First-principles data

orthorhombic InScO₃ in Imma by r²SCAN (remark: without LO-TO splitting) => ω_max(Γ) 683 1/cm